Computed values

HSEsol+SOC gives CsScH2P2O8 (No. 14) (remark: doubtful) a harmonic average of the effective mass of holes over crystal directions of 2.690 m_e.
DFT-PBEsol predicts that Na$_5$AgAs$_2$S$_8$ (#6) (-0.75% uniaxial strain along [010]) has a harmonic average of the effective mass of holes over crystal directions of 1.234 m_e, an energy relative to the unstrained structure of 0.202 meV per atom and an applied uniaxial stress (σ > 0 for tension) of -0.252 GPa.
DFT (r2SCAN) predicts that Ag$_2$HgSiSeTe$_3$ (#8) has a harmonic average of the effective mass of holes over crystal directions of 0.184 m_e, a Hill shear modulus of 11.42 GPa, a Hill Young's modulus E$_H$ of 30.92 GPa, a Hill-averaged Poisson ratio of 0.354 and a speed of sound (longitudinal, polycrystalline) of 2.841 km s⁻¹.
DFT (r2SCAN) predicts that KAuCl4 (P21/c) (+0.8% uniaxial strain along [010]) (remark: doubtful) has a harmonic average of the effective mass of holes over crystal directions of 3.042 m_e.
DFT (r2SCAN) gives Nb$_2$SbO$_7$F (#65) (-3% biaxial strain in the (001) plane) a harmonic average of the effective mass of holes over crystal directions of 2.124 m_e, an energy relative to the unstrained structure of 45.86 meV per atom and a ⟨σ$_∥$⟩ (tension positive) of -21.59 GPa.
rev-vdW-DF2 predicts that PdSBr (#12) (remark: doubtful) has a harmonic average of the effective mass of holes over crystal directions of 1.271 m_e.
DFT-PBEsol gives Ba$_2$MnP$_2$O$_8$ (#12) (-0.8% biaxial strain in the (001) plane) (remark: doubtful) a harmonic average of the effective mass of holes over crystal directions of 1.875 m_e.
DFT (r2SCAN) gives BiO2 (C2/c) (+3% biaxial strain in the (001) plane) (remark: doubtful) a harmonic average of the effective mass of holes over crystal directions of 1.992 m_e and an energy relative to the unstrained structure of 12.24 meV per atom.
GLLB-SC predicts that Pb2HfS4 (Pbam) (remark: doubtful) has a harmonic average of the effective mass of holes over crystal directions of 0.594 m_e.
rev-vdW-DF2 predicts that Ge4SSe2Te (Pm) (+3% shear strain between [010] and [100]) has a harmonic average of the effective mass of holes over crystal directions of 0.310 m_e, an energy relative to the unstrained structure of 2.793 meV per atom and a shearing stress (τ) of 1.228 GPa.
rVV10 gives C$_6$H$_6$IP (#11) (at 2 GPa) a harmonic average of the effective mass of holes over crystal directions of 1.612 m_e.
r2SCAN+D3(BJ) predicts that Bi$_2$Al$_2$Te$_3$S$_3$ (#6) has a harmonic average of the effective mass of holes over crystal directions of 0.474 m_e.
rVV10 predicts that C$_{10}$H$_{24}$Cu$_2$N$_4$O$_8$ (#2) (at 1 GPa) (remark: not the ground state; doubtful: two programs disagree under rVV10) has a harmonic average of the effective mass of holes over crystal directions of 3.515 m_e and a max. atomic spin moment m$_s$ of 0.000 μ_B.
DFT-PBEsol predicts that Mg2CdZnTe4 (Cm) has a harmonic average of the effective mass of holes over crystal directions of 0.353 m_e.
DFT (LDA) predicts that La$_2$CoAlO$_6$ (#148) has a harmonic average of the effective mass of holes over crystal directions of 3.102 m_e.
GLLB-SC gives ordered Ga$_{0.5}$Al$_{0.5}$N (#8) (-2.4% biaxial strain in the (001) plane) a harmonic average of the effective mass of holes over crystal directions of 0.724 m_e.
DFT-PBEsol gives GeHfO$_3$ (#160) a harmonic average of the effective mass of holes over crystal directions of 1.360 m_e, a Hill shear modulus of 48.75 GPa, a Hill Young's modulus E$_H$ of 130.0 GPa, a C$_{11}$ of 253.1 GPa and a C$_{12}$ of 143.2 GPa.
DFT (LDA) gives 6H-SiC (#186) (+5.4% shear strain between [11-20] and [1-100]) a harmonic average of the effective mass of holes over crystal directions of 0.666 m_e. In the lab, unstrained SiC (6H, P63mc) shows a hole mass of 1 m_e (single overall value).
TASK predicts that Ba$_2$Si$_3$O$_8$ (#4) (+1.5% biaxial strain in the (001) plane, other dimensions held) (remark: doubtful) has a harmonic average of the effective mass of holes over crystal directions of 7.136 m_e.
DFT (r2SCAN) predicts that Cu$_4$ScInAl$_2$S$_4$Se$_4$ (#5) (+1% biaxial strain in the (100) plane) (remark: doubtful) has a harmonic average of the effective mass of holes over crystal directions of 0.932 m_e.
rVV10 predicts that CH$_8$N$_4$O$_4$Te (#2) (+1% biaxial strain in the (100) plane) has a harmonic average of the effective mass of holes over crystal directions of 2.856 m_e, an energy relative to the unstrained structure of 0.084 meV per atom and a ⟨σ$_∥$⟩ (tension positive) of 0.100 GPa.
r2SCAN+rVV10 gives Sn$_8$TeO$_7$ (#8) a harmonic average of the effective mass of holes over crystal directions of 0.817 m_e.
DFT (r2SCAN) predicts that Ag$_3$AsS$_4$ (#31) (+4.5% shear strain between [100] and [010]) has a harmonic average of the effective mass of holes over crystal directions of 0.670 m_e, an energy relative to the unstrained structure of 1.650 meV per atom and a shearing stress (τ) of 0.519 GPa.
DFT (LDA) predicts that MoSe$_2$ (#187) (at 2 GPa) has a harmonic average of the effective mass of holes over crystal directions of 1.062 m_e. Experiment gives MoSe2 (phase not stated) a hole mass of 0.75 m_e (monolayer, spin-resolved, heavier of two spin-split valence bands).
HLE17 gives As$_2$S$_2$Se (#166) a harmonic average of the effective mass of holes over crystal directions of 0.570 m_e.
rVV10 gives CClN (#44) a harmonic average of the effective mass of holes over crystal directions of 1.485 m_e.
SCAN gives YbFCl (P4/nmm) (at 6 GPa) (remark: 4f levels left out) a harmonic average of the effective mass of holes over crystal directions of 1.050 m_e and a median optical transition energy E$_{med}$ of 11.51 eV.
DFT (LDA) gives CoAg3C6N6 (P-31m) a harmonic average of the effective mass of holes over crystal directions of 1.132 m_e.
DFT (r2SCAN) gives Cs2SF2Br4 (I4/mmm) a harmonic average of the effective mass of holes over crystal directions of 1.376 m_e.
HSE06+D3(BJ) gives C2F6Hg2O6S2 (P-1) (at 3 GPa) (remark: doubtful) a harmonic average of the effective mass of holes over crystal directions of 5.996 m_e.
DFT (r2SCAN) gives AgInSnTe$_4$ (#82) a harmonic average of the effective mass of holes over crystal directions of 0.219 m_e.
mBEEF predicts that Mg6SSeTe4 (#156) has a harmonic average of the effective mass of holes over crystal directions of 0.659 m_e.